{"compound": "GaP", "system": "copper-for-gallium substitution (Cu_Ga), charge 0, spin 1, about C3v symmetry, nucleus: P with 1 Cu at 2.31 Å and 3 Ga at 2.34 to 2.37 Å, 2.31 Å from the atom with the most spin, mean of 3 alike", "method": "DD-PBE0 on HSE06 geometries", "remark": "sensitive to the k-mesh; the isotropic part lacks core polarization", "isotropic component of the phosphorus-31 hyperfine tensor [MHz]": 73.7, "b(³¹P) (A∥ = a + 2b) [MHz]": 36.0}
{"compound": "InP", "system": "cadmium–cadmium complex (Cd_In–Cd_In), charge -1, spin 1/2, about C2v symmetry, nucleus: P with 2 In at 2.52 Å and 2 Cd at 2.60 Å, with the most spin", "method": "HSE06 hybrid DFT", "remark": "probably depends on the cell's size; the isotropic part lacks core polarization", "isotropic component of the phosphorus-31 hyperfine tensor [MHz]": 44.8, "b(³¹P) (A∥ = a + 2b) [MHz]": 116}
{"compound": "zinc-blende SiC", "system": "vacancy–phosphorus complex (V_Si–P_Si), 3C polytype, charge 0, spin 3/2, about Cs symmetry, nucleus: P with 4 C at 1.75 to 1.84 Å, part of the defect, 4.91 Å from the atom with the most spin", "method": "DD-PBE0 on HSE06 geometries", "remark": "the isotropic part lacks core polarization", "isotropic component of the phosphorus-31 hyperfine tensor [MHz]": -13.6, "b(³¹P) (A∥ = a + 2b) [MHz]": -0.39}